Calculated properties

According to r²SCAN, CsCl-type RhAl(110) + 1 adsorbed Ti atom per cell (surface cell area 100 Å²) (remark: not checked against measurements; a wider cell would probably scatter more) has a k∥-conserving fraction of electron reflection of 0.79 and a R_inter (fraction of electrons reflected into another band) of 0.14. According to r²SCAN, N deposited randomly on bcc Mo(110) to an areal density of 8.0 atoms nm⁻² and annealed (mean of 2 realizations, slab cross-section 112 Å²) (remark: not checked against measurements) has a k∥-conserving fraction of electron reflection of 0.32 and a R_inter (fraction of electrons reflected into another band) of 0.40. According to r²SCAN, O-covered fcc Ir(100), 7.6 O atoms nm⁻², random deposition followed by annealing (mean of 2 realizations, slab cross-section 118 Å²) (remark: not checked against measurements) has a k∥-conserving fraction of electron reflection of 0.41 and a R_inter (fraction of electrons reflected into another band) of 0.38. According to r²SCAN, Ru(0001) surface of hcp Ru with one chemisorbed F atom per cell (surface cell area 101 Å²) (remark: not checked against measurements) has a k∥-conserving fraction of electron reflection of 0.90 and a R_inter (fraction of electrons reflected into another band) of 0.18. According to r²SCAN, bcc W(110) roughened by 0.25 monolayer of its own atoms on random lattice sites (mean of 2 realizations, slab cross-section 114 Å²) (remark: not checked against measurements) has a k∥-conserving fraction of electron reflection of 0.33 and a R_inter (fraction of electrons reflected into another band) of 0.35. At the r²SCAN level, Al-terminated CsCl-type NiAl(100) roughened by a compact island of about half a monolayer of its own atoms (131 Å² surface cell) (remark: not checked against measurements) shows a k∥-conserving fraction of electron reflection of 0.19 and a R_inter (fraction of electrons reflected into another band) of 0.17. At the r²SCAN level, fcc Cu(111) with one substitutional Sn atom per cell in its top layer (surface cell area 89 Å²) (remark: not checked against measurements) shows a k∥-conserving fraction of electron reflection of 0.54 and a R_inter (fraction of electrons reflected into another band) of 0.00. At the r²SCAN level, fcc Rh(100) roughened by 0.5 monolayer of its own atoms on random lattice sites (mean of 2 samples, 116 Å² surface cell) (remark: not checked against measurements) shows a k∥-conserving fraction of electron reflection of 0.30 and a R_inter (fraction of electrons reflected into another band) of 0.47. At the r²SCAN level, C54 TiSi2(001) roughened by a half-monolayer strip of its own atoms between two straight steps (steps about 12.4 Å apart, 118 Å² surface cell, with a the shortest axis and c the longest) (remark: not checked against measurements; the bare face reconstructs in this cell) shows a k∥-conserving fraction of electron reflection of 0.33 and a R_inter (fraction of electrons reflected into another band) of 0.43. According to r²SCAN, the aluminum-terminated (110) face of theta-phase CuAl2 after adsorption of one nitrogen atom per cell (cut with its top layer 1.35 Å above the next (Al) layer, termination variant 1, 163 Å² surface cell) (remark: not checked against measurements) has a k∥-conserving fraction of electron reflection of 0.70 and a R_inter (fraction of electrons reflected into another band) of 0.29. According to r²SCAN, CsCl-type IrAl(110) surface with an annealed, randomly deposited N coverage of 7.9 nm⁻² (mean of 2 realizations, slab cross-section 101 Å²) (remark: not checked against measurements; a wider cell would probably scatter more) has a k∥-conserving fraction of electron reflection of 0.69 and a R_inter (fraction of electrons reflected into another band) of 0.17.